Computed values

At the DFT-PBEsol level, the band of the symmetric Ru-C stretch of CH bonded to two C and Ru (one mode per cell) at the reacting site after the step O-H* + Ru(EtCp)(dmpd) → O-Ru(EtCp)* + Hdmpd (dmpd = 2,4-dimethylpentadienyl) on alpha-cristobalite SiO2 (101) surface carrying 4.9 × 10¹⁴ single silanols/cm² (1.6 nm² surface cell) (remark: not checked against measurements; the product may have lower forms; less sure, as it couples to atoms that were held; rough, from few k-points) shows an integrated IR absorption intensity per cell, summed over both in-plane polarisations of 9.2 km/mol.
According to DFT-PBEsol, the band of the umbrella of SiH3 bonded to Ge (one mode per cell) at the reacting site before the step SiH3* → SiH* + H2(g) (at two bonded surface atoms (Ge-SiH3 and Ge-H)) on Si(110) with adsorbed H covering the rest of the surface (1.3 nm² surface cell) (remark: not checked against measurements; rough, from few k-points) has an integrated IR absorption intensity per cell, summed over both in-plane polarisations of 170 km/mol.